Simulation summary

When wurtzite-kesterite ZnAg2SiS4 (pressure: 6 GPa) is calculated with hybrid DFT (HSE06), the conduction-band effective mass is 0.24 mₑ.

We ran rVV10 on CH7P7O4 in Pc and found that its conduction-band effective mass is 2.64 mₑ.

When tetragonal InAg2AsTe4 in I-4, no. 82 is calculated with MS2, the conduction-band effective mass is 0.29 mₑ.

We ran DFT-PBEsol on rhombohedral Al2Bi2BaO7 in R32, no. 155 and found that its conduction-band effective mass is 0.86 mₑ.

We ran MS-B86bl on monoclinic C6H4Br2O2Se in Pc, no. 7 (pressure: 1.5 GPa) and found that its conduction-band effective mass is 1.12 mₑ.

When Cu2InAlO4 in P2/m is calculated with DFT-PBEsol, the conduction-band effective mass is 0.57 mₑ.

When triclinic C10H10Cl2HgN6O2 in P-1, no. 2 (pressure: 1.5 GPa) is calculated with r²SCAN+rVV10, the conduction-band effective mass is 5.21 mₑ.

When tetragonal Al4InNSb4 in I-4, no. 82 (pressure: 1 GPa) is calculated with TASK, the conduction-band effective mass is 0.13 mₑ.